hydroxylated monoclinic HfO2(001) surface (7.6 bridging OH/nm²), surface O atom (bonded to 2 Hf; accepting an H bond from O; 0.9 Å below the adsorbate-free surface's top heavy atom) beside the adsorbed product of the step O-H* + O-HfCl3* → (O)2HfCl2* + HCl (earlier: HfCl4 binds at O-H and loses Cl as HCl), coverage 0.95 per nm² | r2SCAN+rVV10 (remark: the product may have lower forms) | smallest bonded O–Hf distance: 1.95 Å | maximum O–Hf bond length: 2.04 Å | r(H···A) as hydrogen-bond acceptor from O–H: 1.67 Å